First-principles data

rhombohedral SrPd2Ag [R-3m] / r2SCAN / real permittivity ε′ at 633 nm -3.4 / ε_2 at 633 nm 21
VNiRh6 [I4/mmm] / r2SCAN / real permittivity ε′ at 633 nm -27 / ε_2 at 633 nm 40
tetragonal BaIr2GaAs [I4mm] / HSE06 / computed band gap with SOC 0.00 eV
monoclinic Ba3Ga2Bi4 [C2/c] / r2SCAN+rVV10 / centre of gravity of the occupied Bi 6s states with respect to the top of the valence band -10.79 eV / number of electrons in occupied 6p states per Bi atom 4.1 / centre of gravity of the occupied Bi 6p states with respect to the top of the valence band -2.03 eV
orthorhombic Sr2Mn2O5 [Pbam] / r2SCAN+U / number of electrons in occupied 3d states per Mn atom 5.0 / centre of gravity of the occupied Mn 3d states with respect to the top of the valence band -3.40 eV / number of electrons in occupied 2p states per O atom 5.2 / centre of gravity of the occupied O 2p states with respect to the top of the valence band -2.51 eV
tetragonal SrY2Ag3 [P4/mmm] / r2SCAN (remark: metallic, and in good metals electrons carry most of the heat) / B/G ratio 2.47 / longitudinal speed of sound 3.62 km s⁻¹ / transverse sound velocity 1.86 km s⁻¹ / mean acoustic wave velocity 2.08 km s⁻¹ / Debye temperature 210 K / κ_min 0.47 W m⁻¹ K⁻¹
hexagonal RhPd2Pt [P63/mmc] / r2SCAN / reflectance at a wavelength of 450 nm 70 % / reflectance at a wavelength of 550 nm 73 % / reflectance at a wavelength of 633 nm 77 % / reflectance at a wavelength of 650 nm 77 %
rhombohedral V2Ru2Ge [R-3m] / r2SCAN / imaginary part of the interband dielectric function at 3 eV 31 / imaginary part of the interband dielectric function at 5 eV 13
monoclinic Ca2Cu2Zn3 [C2/m] / r2SCAN / magnitude of C_Q(Cu) 26.5 MHz / Cu NQR frequency ν_NQR (highest line) 13.4 MHz
monoclinic SrZnPuO5 [C2/c] / r2SCAN / average volume per atom 15 Å³ per atom
ScZrIn2 [P4/mmm] / r2SCAN / real permittivity ε′ at 633 nm 5.1 / ε_2 at 633 nm 17
tetragonal La2Cu2O2SeS [P4mm] / HSE06 / computed band gap 2.8 eV